| formula | space group | case | theory | remark | result |
|---|---|---|---|---|---|
| gaseous Nb(tBu)Cl4 | - | name: (tert-butyl)tetrachloroniobium | ωB97M-V//ωB97X-D3(BJ) | - | Nb 4d AO contribution to the excess-electron MO (optimized anion) 73 %; Cl 3p AO contribution to the excess-electron MO (optimized anion) 20 %; residual weight of the relaxed anion's extra-electron orbital after projecting out the occupied free-atom shells 6 %; RMS radius of the excess-electron orbital in the relaxed anion 1.6 Å |
| clean InN(10-10) | - | neutral Ge atom on In's site, 1.61 nm² cell | rev-vdW-DF2//r2SCAN+rVV10 | r2SCAN+rVV10 missed its lab check | energy change on moving the atom from the sixth layer to the top layer -0.03 eV; E(layer 2) − E(layer 6) -0.66 eV; subsurface segregation energy from layer 6 to layer 3, negative if favored 0.04 eV; segregation energy from layer 6 to layer 4, negative if favorable -0.13 eV |
| gaseous SbH2 | - | name: antimony dihydride | G0W0@ωB97X-D3(BJ)//ωB97X-D3(BJ) | not checked against measurements | electron binding energy of occupied level 1, numbered downward from the highest with degenerate levels taken together 8.7 eV; electron binding energy of occupied level 2, numbered downward from the highest with degenerate levels taken together 10.2 eV; electron binding energy of occupied level 3, numbered downward from the highest with degenerate levels taken together 10.6 eV; electron binding energy of occupied level 4, numbered downward from the highest with degenerate levels taken together 12.3 eV; electron binding energy of occupied level 5, numbered downward from the highest with degenerate levels taken together 17.7 eV; electron binding energy of occupied level 6, numbered downward from the highest with degenerate levels taken together 18.6 eV |
| Rh atom dissolved interstitially in amorphous LaAlO3 | - | charge q = +1, average of all cells | r2SCAN meta-GGA | a learned potential made the glass | Rh Bader charge, initial configuration of migration 0.45 e; total spin moment at the initial state (IS) of the hop 0.0 Bohr magnetons; dNN(Rh) in the initial state of migration 2.04 Å; strain energy of the amorphous host at the initial state of the hop 1.60 eV |
| Zn atom dissolved interstitially in amorphous La2O3 | - | charge q = +2, average of all cells | PBEsol on r2SCAN geometries | not checked against measurements; a learned potential made the glass | diffusion barrier for 10 Å of travel starting at the global-minimum site 1.96 eV |
| Fd-3m silicon host with beryllium impurities at 3.12% occupancy of the Si site (1.5×10²¹ cm⁻³) | - | periodic charge-neutral doping, pristine r2SCAN lattice constants, SOC not included | LAK on r2SCAN geometries | the same calculation in HSE06 missed its lab check; the band is ill-defined at some k-points | optical (conductivity) effective mass of holes 0.461 m0; intraband plasma frequency 3.04 eV |
| diamond-cubic Ge | Fd-3m | interstitial Zn, at the measured lattice, charge +1, spin 1/2, about Td symmetry, nucleus: Ge with 4 Ge at 2.45 to 2.51 Å and 1 Zn at 2.87 Å, 2.87 Å from the atom with the most spin, mean of 6 alike | HSE06 hybrid DFT | probably depends on the cell's size | ∫(ρ↑ − ρ↓) dV over the atom's Voronoi cell 0.010 electrons; s-orbital spin population in the atom's PAW sphere 0.003 electrons; Nd↑ − Nd↓ in the atom's PAW sphere 0.003 electrons |
| amorphous In-Ga-Zn oxide (In:Ga:Zn = 1:1:4) | - | O atom (bonded to 1 In and 3 Zn; 2.68 Å from the defect) at an O vacancy with one H 3.6 Å away (charge -1; as H on metal; the missing O was bonded to 2 In and 2 Zn; the metals nearest to the vacant site are In at 1.8 Å, In at 2.1 Å, Zn at 2.3 Å, Zn at 2.4 Å and In at 3.5 Å) | LAK on r2SCAN geometries | such values missed their lab check; a learned potential made the glass; it may ionize in a larger cell; metals trap two of the electrons, and in HSE06 such forms are almost never as stable as charge +1 | oxygen-17 quadrupolar coupling C_Q 1.68 MHz |
| aqueous-phase breaking of the Si-H bond of SiH(OH)2-H by the F⁻ ion | - | extra explicit waters: 3, etchant: 1 M, mechanism: associative, path: alternative to the lowest found | LC-ωPBE-D3(BJ)/SMD//B3LYP-D4 | this method missed its lab check | ΔG‡ at 25 °C (maximum rise in G from the reactants or any prior minimum) 89.3 kJ/mol |
| diamond cubic Si | Fd-3m | Au on Si's site next to Sb on Si's site, charge +1, spin 1/2, about Cs symmetry, nucleus: Si with 4 Si at 2.35 to 2.36 Å, 3.77 Å from the atom with the most spin, mean of 2 alike | PBEsol on HSE06 geometries | the ground state is unsure | ∫(ρ↑ − ρ↓) dV over the atom's Voronoi cell 0.030 electrons |
| gaseous TaCl4(Me-amd) | - | name: tetrachloro(N,N'-dimethylacetamidinato)tantalum | G0W0@ωB97X-D3(BJ)//ωB97X-D3(BJ) | not checked against measurements | electron binding energy of occupied level 13, numbered downward from the highest with degenerate levels taken together 14.8 eV; electron binding energy of occupied level 14, numbered downward from the highest with degenerate levels taken together 14.8 eV; electron binding energy of occupied level 15, numbered downward from the highest with degenerate levels taken together 15.4 eV; electron binding energy of occupied level 16, numbered downward from the highest with degenerate levels taken together 16.5 eV; electron binding energy of occupied level 17, numbered downward from the highest with degenerate levels taken together 17.3 eV; electron binding energy of occupied level 18, numbered downward from the highest with degenerate levels taken together 18.4 eV |
| amorphous In-Ga-Zn-O (In:Ga:Zn = 5:1:6) | - | O atom (bonded to 2 In and 1 Zn; 2.73 Å from the defect) at an O vacancy with one H 2.1 Å away (charge -1; as H on metal; the missing O was bonded to 2 In and 2 Zn; the metals nearest to the vacant site are In at 1.4 Å, Zn at 2.2 Å, Zn at 2.6 Å, Zn at 2.7 Å and In at 2.7 Å) | HSE06 on r2SCAN geometries | such values missed their lab check; a learned potential made the glass; the structure isn't a minimum in HSE06; it may ionize in a larger cell; metals trap two of the electrons, and in HSE06 such forms are almost never as stable as charge +1 | oxygen-17 quadrupolar coupling C_Q 4.40 MHz |
| heavily doped AlAs (F-43m) with 1.56% substitution of Al by Si ([Si] = 3.4×10²⁰ cm⁻³) | - | periodic charge-neutral doping, pristine r2SCAN lattice constants, SOC not included | TASK on r2SCAN geometries | the same calculation in HSE06 missed its lab check | calculated carrier-induced bandgap shift at matched electron density (undoped host, uniform neutralising background) -0.028 eV; optical effective mass of the undoped host with the same number of electrons added in a jellium background 0.358 m0; unscreened ωp of the jellium-compensated pristine host at equal electron concentration 1.15 eV |
| zinc-blende ZnS | - | hydrogen interstitial (H_i), spin magnetic moments of 1 and 0 μB in charge states 0 and -1, respectively | DD-r2SCAN | one charge is never the lowest (negative U) | configuration coordinate displacement ΔQ for the 0/-1 transition 5.98 amu^½ Å; max. atomic displacement, 0/-1 0.46 Å |
| I in place of one Si atom 4.6 Å below the Si/Ti-terminated C54-TiSi2(131) surface | - | axes a < b < c | RPBE on rescaled rev-vdW-DF2 geometries | the same calculation in rev-vdW-DF2 missed its lab check on pure metals | substitution energy of I for Si (I referenced to gas-phase HI minus ½ H2, Si to solid Si) 2.79 eV |
| La2O3 glass | - | reaction La-O + H2 → La-H + H-O of one molecule with one La-O bond, for one representative 2.41 Å La–O bond, attacked La coordinated by 7 O, leaving O by 3 La, at 104° and 122° to the breaking bond | rev-vdW-DF2 on r2SCAN+rVV10 geometries | the same calculation in r2SCAN+rVV10 missed its lab check on reaction energies; a learned potential made the glass; other bonds change too; the search is unsure in glasses with a metal; the attacked bond doesn't fully break; includes a lasting rearrangement of the glass; the product is barely a minimum | reaction energy relative to the gas-phase molecule and the pristine glass (negative = exothermic) 1.05 eV |
| a Si dangling bond (backed by three O) with added Cl near the interface of SiO2 on Si(001) (model 2) | - | 2.6 Å into the amorphous SiO2 from interface 1 | HISS | one site in one model; shallow levels aren't counted; a lower structure may be missing | thermodynamically stable charge state across the entire band gap of Si 0.00 e |
| hydroxylated (0001) surface of α-Al2O3 with a bridging OH density of 15.3 nm⁻² | - | C atom (bonded to 3 H and N; one of 6 alike) of intact adsorbed Ta(NtBu)(NMe2)3, surface coverage 0.73 nm⁻² | r2SCAN ΔSCF on r2SCAN+rVV10 geometries | not checked against measurements | core-level C 1s binding-energy shift (relative to C bonded to 3 H and N in gaseous Ta(NtBu)(NMe2)3, a mean over 6 such atoms) -1.22 eV; initial-state part of the C 1s shift (relative to C bonded to 3 H and N in gaseous Ta(NtBu)(NMe2)3, a mean over 6 such atoms) -0.32 eV; final-state (screening) part of the C 1s shift (relative to C bonded to 3 H and N in gaseous Ta(NtBu)(NMe2)3, a mean over 6 such atoms) -0.90 eV |
| gallium monoarsenide | - | chromium substituting for gallium (CrGa), charge 0, spin 3/2, about C3v symmetry, nucleus: Cr with 4 As at 2.46 to 2.47 Å, part of the defect and with the most spin | PBEsol on HSE06 geometries | not checked against measurements | ⁵³Cr quadrupolar coupling constant CQ 23.4 MHz |
| dissociation of adsorbed Zr(C2H5)I3 into Zr(C2H4)I3* and H* on Al-terminated ZrAl3(110) (D0₂₃ structure) | - | - | optB88-vdW//rev-vdW-DF2 | the same calculation in rev-vdW-DF2 missed its lab check; the barrier may be too low, as DFT didn't follow the whole path | energy barrier for the surface reaction from the adsorbed initial state 0.71 eV |
| one additional O atom incorporated in an amorphous Ti35Si22N43 matrix | - | one model cell, saddle point controlling the easiest unbounded migration path, neighbouring Si (1.70 Å) and Ti (1.98, 2.09 Å), no ZPE | RPBE on rescaled r2SCAN geometries | not checked against measurements; a site's energy may be too low, if the glass itself settled; a cell of the glass isn't fully settled; the settled glass's own saddles weren't calculated, which makes the barrier unsure; a most stable site has a host atom moved to another place, and a lower one may have been missed; for H in metallic glasses such barriers are mostly above the measured ones; a learned potential made the glass | activation energy for diffusion 2.48 eV |
| α-cristobalite SiO2(101) with 4.9 single silanols per nm² | - | band of the symmetric Hf-O stretch of O bonded to C and Hf (mixed with the O-C stretch of CH3 bonded to O; one mode per cell) at the reacting site after the step O-Hf(OMe)3* + H2O → O-Hf(OH)(OMe)2* + MeOH (earlier: Hf(OMe)4 monomer binds at O-H and loses OMe as MeOH), 1.6 nm² cell | rev-vdW-DF2 | the product may have lower forms | d_avg of the bonds involved in the stretching mode 1.914 Å |
| ruthenium monosilicide | No. 221 | ruthenium vacancy hopping, self-diffusion, element-rich limits from the pure elements or the onset of spontaneous vacancy formation, other compounds neglected | RPBE on r2SCAN geometries | the same calculation in r2SCAN missed its lab check; sensitive to the numerical settings; diffusion in real samples may be far faster | diffusion activation energy at the equilibrium vacancy concentration under Ru-rich conditions 4.72 eV; diffusion activation energy at the equilibrium vacancy concentration under Si-rich conditions 4.25 eV |
| Pca2₁ HfO2 with 6.25% La on cation sites, compensated by vacancies on 1.56% of O sites | - | +2% biaxial strain relative to the polar phase's (001) plane, lowest-energy orientation for this phase, one Hf30La2O63 SQS cell | r2SCAN+rVV10 | - | mean La charge state from Bader partitioning, positive for electron loss 2.14 e; mean Hf charge state from Bader partitioning, positive for electron loss 2.73 e; mean O charge state from Bader partitioning, positive for electron loss -1.37 e |